Calculated properties

Calculations on an ordered monolayer of the phosphonic acid C11H25O4P (R-PO(OH)2 → RPO3H* + H*, R = 11-hydroxyundecyl, H* on a surface anion) on bare wurtzite ZnO(10-10) with optB88-vdW on rev-vdW-DF2 geometries (remark: this kind of calculation missed its lab check; at one density or more, a proton has passed between the heads, so the equation gives their average form; at one density or more, protons moved, so the layer isn't quite the equation's product) yield a packing density with the lowest energy per molecule (out of 2.39, 2.98 and 3.98) of 2.98 molecules/nm².
Calculations on intact adsorbed SiH2Cl2 on bare (101̄0) face of beta-Si₃N₄ (adsorbed at a surface density of 0.76 × 10¹⁴ per cm²) with r2SCAN on r2SCAN+rVV10 geometries (remark: at best metastable, as a reacted form is lower) yield a shift of the vacuum level by the adsorbate (relative to the adsorbate-free surface) of -0.58 eV.
Calculations on the ligand transfer F* + Zn(CH3)2 → CH3* + ZnF(CH3), which hands CH3 to a top Zr atom (originally bonded to 6 F) on β-ZrF4(-111) (1.80 nm² cell) with transition-state theory on RPBE//r2SCAN+rVV10 (remark: r2SCAN+rVV10 missed its lab check on barriers; the products lie above the transition state) yield a log10 of the rate of crossing the barrier in s⁻¹ (from the gas at 1 Torr, per free site, 150 °C) of -13.9, a log10 of the rate of crossing the barrier in s⁻¹ (from the gas at 1 Torr, per free site, 250 °C) of -11.0 and a log10 of the rate of crossing the barrier in s⁻¹ (from the gas at 1 Torr, per free site, 350 °C) of -9.0.
Calculations on aqueous Si-N acid hydrolysis of Si(NH₂)₂(OH)-NH₂ (SiN cluster model) with H₃O⁺ (plus 3 explicit H2O, etchant conc. 1 M, proceeding associatively) with LC-ωPBE-D3(BJ)/SMD//B3LYP-D4 (remark: this method missed its lab check; in ωB97M-V/SMD it lies below a neighboring minimum, so is no barrier from that side) yield a Gibbs energy of the second transition state relative to the separated reactants (H transfer, 25 °C) of -12.3 kJ/mol and a Gibbs energy of the third transition state relative to the separated reactants (2 H transfers, 25 °C) of -9.7 kJ/mol.
With ωB97M-V/SMD//B3LYP-D4, we obtain for H₃PO₄-induced splitting of YF₂(H₂O)-OY(OH)₂(H₂O) (Y₂O₃ model cluster) at its Y–O bond under aqueous conditions (3 additional explicit waters, etchant concentration 1 mol/L, via initial coordination of the entering group to the metal) (remark: this method missed its lab check; rough, as its top isn't a saddle; the metal has fewer neighbors than in many solids, so may react far more easily than its film; the metal may hold too few waters; ωB97M-V's barriers on metals are below measured ones; forms with a further bridge, which can be much lower, were left out) a gas-phase electronic part of the Gibbs energy barrier at 25 °C of -27.9 kJ/mol, a continuum solvation part of the Gibbs energy barrier at 25 °C of 49.1 kJ/mol, a zero-point part of the Gibbs energy barrier at 25 °C of 11.9 kJ/mol, a thermal enthalpy part of the Gibbs energy barrier at 25 °C of -8.8 kJ/mol and an entropic (-TΔS) part of the Gibbs energy barrier at 25 °C of 17.7 kJ/mol.
Calculations on C₂H₅* → C₂H₄* + H* on Ir(100) with rev-vdW-DF2 yield a C-H distance in the transition state (breaking bond) of 1.44 Å, a magnitude of the transition state's imaginary frequency (rigid slab) of 812 cm-1, a net Bader charge on the adsorbate in the transition state of -0.02 e and a zero-point correction to the forward barrier of -0.13 eV.
Calculations on the reaction SiH3N(CH3)2* → SiH2N(CH3)2* + H* on Si-terminated MnP-type RhSi(011) (axes b < a < c) precovered with 10.1 F per nm² (1.58 nm² cell) with rev-vdW-DF2 (remark: this method missed its lab check on clean surfaces' barriers; the layer has a lower arrangement that the search missed; the surface itself rearranges; counts from the reactant's rearranged layer; may include a further rebuilding of the surface; any barrier to entering the layer is left out) yield an energy of the transition state relative to the gas-phase reactant of -0.79 eV.
With ωB97X-D3(BJ), we obtain for the gas-phase protolysis InF3 + HBr → InBrF2 + HF a reaction entropy at 298 K and 1 bar of 3.7 J/(mol K) and a zero-point contribution to the reaction enthalpy of 5.9 kJ/mol.
With harmonic transition-state theory on RPBE//rev-vdW-DF2, we obtain for the surface reaction SiHCl₃* → SiCl₃* + H* over NiSi(111) (Ni/Si termination) at a Me-amd coverage of 1.9 per nm² (1.54 nm² cell, Me-amd: N,N'-dimethylacetamidinate) (remark: the layer rearranges into a higher form than its reference, and a lower one may exist; the search may have missed a lower arrangement of the layer; may be too fast, as any rise to the separated fragments isn't counted; the reactant is unbound in this method, so this means little) a log10 of the forward rate constant in s⁻¹ (200 °C) of 10.8, a log10 of the forward rate constant in s⁻¹ (300 °C) of 11.0 and a log10 of the forward rate constant in s⁻¹ (400 °C) of 11.2.
With PBEsol on HSE06 geometries, we obtain for Mn substituting for Si in 3C-carborundum (space group F4̄3m) (3C polytype, charge +1, spin 1, about Td symmetry, nucleus: C with 4 Si at 1.88 to 1.89 Å, 3.62 Å from the atom with the most spin, mean of 12 alike) (remark: may be spin-contaminated) an isotropic ¹³C hyperfine coupling a of 0.42 MHz, an axial ¹³C hyperfine coupling b (A∥ = a + 2b) of 0.54 MHz and a net spin on the atom (in its Voronoi cell) of 0.001 electrons.
Calculations on an Al atom (bonded to 5 O at 1.80 to 2.00 Å; bonded to the added O; 3.5 Å into the amorphous Al2O3 from the interface) at interstitial O (charge -2; 1.8 Å into the amorphous Al2O3 from the interface) in a stack of amorphous Al2O3 on amorphous InGaZnO4 with HSE06 (remark: one small model of the interface; includes a wider rearrangement of the stack; atoms move off their sites) yield an intrinsic-atomic-orbital (IAO) charge of Al (ground state) of 1.30 e.
Calculations on Cr on Ge's site in diamond-cubic Ge (space group Fd-3m) (at the measured lattice, charge -1, spin 3/2, about C3v symmetry, nucleus: Ge with 4 Ge at 2.45 to 2.46 Å, 3.97 Å from the atom with the most spin, mean of 6 alike) with PBEsol on HSE06 geometries (remark: may be spin-contaminated; sensitive to the k-mesh; the isotropic part lacks core polarization) yield an isotropic ⁷³Ge hyperfine coupling a of -3.94 MHz and an axial ⁷³Ge hyperfine coupling b (A∥ = a + 2b) of 0.19 MHz.
Calculations on Na substituting for In in zinc-blende indium monophosphide (space group F4̄3m) (charge -1, spin 1/2, about C3v symmetry, nucleus: In with 4 P at 2.55 to 2.56 Å, 6.18 Å from the atom with the most spin, mean of 3 alike) with PBEsol on HSE06 geometries (remark: the isotropic part lacks core polarization) yield an isotropic ¹¹⁵In hyperfine coupling a of -0.66 MHz and an axial ¹¹⁵In hyperfine coupling b (A∥ = a + 2b) of 3.61 MHz.
Calculations on a Ga atom (bonded to 4 O at 1.84 to 1.91 Å) in amorphous In-Ga-O with In:Ga = 1:2 (non-defective cell, melt-quench realization 4) with r2SCAN with semicore states (remark: such values missed their lab check; a learned potential made the glass) yield a quadrupole coupling C_Q of ⁷¹Ga of 21.0 MHz.
Calculations on an O atom (bonded to 2 In, 1 Ga and 1 Zn; 2.91 Å from the defect) at interstitial H (charge -1; as a hydroxyl; nearest metals Zn at 2.3 Å, Zn at 2.4 Å, Ga at 2.6 Å, In at 2.6 Å and In at 3.0 Å) in amorphous In-Ga-Zn oxide (In:Ga:Zn = 1:3:2) with LAK on r2SCAN geometries (remark: such values missed their lab check; a learned potential made the glass; metals trap two of the electrons, and in HSE06 such forms are almost never as stable as charge +1) yield a quadrupole coupling C_Q of ¹⁷O of 2.32 MHz.
With r2SCAN+rVV10//rev-vdW-DF2, we obtain for WOF₄(ads) → WF₄(ads) + O(ads) on WSi₂(112) (tetragonal, Si termination, W precoverage 18.5 nm⁻²) (slab cell with a surface area of 1.24 nm²) (remark: the same calculation in rev-vdW-DF2 missed its lab check on clean surfaces' barriers; an adsorbed state may be short-lived; it may split as it lands; the barrier may be too high, as the path starts above the reactants' lowest state; the surface itself rearranges; the layer is metastable; further bonds break past the saddle) an activation barrier from the adsorbed reactant of 1.06 eV.
With DD-PBE0 on HSE06 geometries, we obtain for a complex of N substituting for O and Zn substituting for Sn in tetragonal rutile tin(IV) oxide (charge 0, spin 1/2, about C1 symmetry, nucleus: Zn with 5 O at 1.92 to 2.22 Å, part of the defect, 2.46 Å from the atom with the most spin) (remark: the isotropic part lacks core polarization) an isotropic ⁶⁷Zn hyperfine coupling a of -10.5 MHz and an axial ⁶⁷Zn hyperfine coupling b (A∥ = a + 2b) of -1.87 MHz.
Calculations on a Ga atom (neighbours O at 1.83, 1.88 and 1.94 Å; nearest metal Zn at 2.96 Å; 1.9 Å from the defect) with the most spin in its sphere at an O vacancy (charge +1; the missing O was bonded to 3 Ga; nearest metals Ga at 1.8 Å, Ga at 1.9 Å, Ga at 2.2 Å, Zn at 2.8 Å and Ga at 3.5 Å) in amorphous In-Ga-Zn oxide (In:Ga:Zn = 1:2:1) with HSE06 on r2SCAN geometries (remark: a learned potential made the glass; this form is never the stable one in HSE06) yield a net s spin on the atom (in its PAW sphere) of 0.138 electrons, a net p spin on the atom (in its PAW sphere) of 0.127 electrons and a net d spin on the atom (in its PAW sphere) of 0.009 electrons.
With CCSD(T)//ωB97X-D3(BJ), we obtain for the gas-phase dissociative ionization e⁻ + BMe2(StBu) → BMe2⁺ + StBu + 2 e⁻ (remark: not checked against measurements) a thermochemical threshold energy at 0 K of 10.60 eV.
With r²SCAN, we obtain for interstitial H in non-crystalline In-Mg oxide of metal ratio In:Mg = 5:1 (site-averaged) (remark: a learned potential made the glass; probably too shallow; leaves out levels buried in the valence band, so may be too shallow) a filled Kohn-Sham level of H relative to the conduction band minimum (charge -1) of -0.85 eV.
Calculations on a Ga atom (bonded to 4 O at 1.83 to 1.92 Å) in amorphous phase of In-Ga-Zn-O with 3:2:1 cation stoichiometry (non-defective cell, melt-quench realization 5) with r2SCAN with semicore states (remark: such values missed their lab check; a learned potential made the glass) yield a quadrupole coupling C_Q of ⁷¹Ga of 18.2 MHz.
Calculations on HBr-covered GaN(101̄0) (3.0 HBr/nm², initially bare) (0.99 nm² slab cell) with r2SCAN+rVV10 (remark: from a provisional projection) yield a mean H-N ICOHP (added H bonded to 1 N) of -8.61 eV and a mean H-N bond order ICOBI (added H bonded to 1 N) of 0.84.
Calculations on a complex of Nb substituting for W and a Se vacancy in 2H-tungsten(IV) selenide (space group P6₃/mmc) (2H phase, at the experimental lattice parameters, q = -1) with r²SCAN yield a Bader charge of W (mean over 2 atoms 2.5 Å from the defect's centre) of 0.84 e, a Bader charge of Se (mean over 2 atoms 2.6 Å from the defect's centre) of -0.64 e, a Bader charge of Se (one atom 2.8 Å from the defect's centre) of -0.61 e, a Bader charge of Se (mean over 2 atoms 3.4 Å from the defect's centre) of -0.58 e, a Bader charge of W (mean over 2 atoms 3.5 Å from the defect's centre) of 1.05 e and a Bader charge of Se (mean over 2 atoms 3.6 Å from the defect's centre) of -0.60 e.
Calculations on a single Ge adatom on Si(100)-(2×1), with one H on each dimer atom with transition-state theory on PBEsol (remark: the same calculation in r2SCAN+rVV10 missed its lab check on barriers; the prefactor is assumed, and may be tenfold off) yield a rate per path of hopping in the easiest direction (25 °C) of 0.0022 s⁻¹, a rate per path of hopping in the easiest direction (100 °C) of 3.5 s⁻¹, a rate per path of hopping in the easiest direction (250 °C) of 17000 s⁻¹ and a rate per path of hopping in the easiest direction (400 °C) of 2e+06 s⁻¹.